First-principles data

r2SCAN predicts that interstitial O near the interface of amorphous Al2O3 on amorphous SiO2 (2.6 Å into the amorphous Al2O3 from interface 1, bonded to 1 Al + 1 Si at charge +1, bonded to 1 Al + 1 Si at charge -2) (remark: one site in one model; includes a wider rearrangement of the stack; the defect moves or rebonds away from this site; not converged with the cell's size; its depth differs with its charge; the same calculation in HSE06 missed its lab check) has a U_eff (q = 0) of -0.50 eV.

HSE06 on r2SCAN geometries predicts that a Ga atom (bonded to 4 O; 3.43 Å from the defect) at an O vacancy (charge 0; the missing O was bonded to 3 Ga; nearest metals Ga at 1.5 Å, Ga at 1.6 Å, Ga at 2.4 Å, In at 3.4 Å and Ga at 3.4 Å) in amorphous indium-gallium oxide (1:1 In:Ga) (remark: such values missed their lab check; a learned potential made the glass) has a C_Q(⁷¹Ga) of 15.2 MHz.

r2SCAN predicts that a pair made of a N vacancy and N-site S in θ-tantalum mononitride (at the energy minimum of the migration path) (remark: a rival form or path lies close; not checked against measurements) has a lowest eigenvalue of the elastic dipole tensor (positive for lattice expansion) of 19.4 eV, an intermediate principal elastic dipole component (sign convention: positive = expansive) of 21.4 eV and a largest principal value of the elastic dipole tensor (positive for lattice expansion) of 21.4 eV.

LAK on r2SCAN geometries gives an O atom (bonded to 1 Ga and 2 Zn; 3.10 Å from the defect) at interstitial H (charge -1; as H on metal; nearest metals Zn at 1.6 Å, Zn at 1.7 Å, Ga at 2.5 Å, Zn at 2.9 Å and Zn at 2.9 Å) in amorphous gallium-zinc oxide (1:2 Ga:Zn) (remark: such values missed their lab check; a learned potential made the glass; usually not the lowest form at this charge; includes a lasting rearrangement of the glass) a ¹⁷O quadrupole coupling constant (C_Q) of 5.08 MHz.